[r2SCAN] tetragonal OsCePN (P4/nmm, no. 129): net magnetic moment μ = 0.0 Bohr magnetons per atom
[r²SCAN+rVV10] monoclinic AgTeSe (P2/c, no. 13): D_calc = 6.78 g/cm^3, decomposition energy (negative if stable) = 38 meV/atom, atomization energy per atom = 2.83 eV atom⁻¹, electronic DOS g(EF) = 0.23 per eV per atom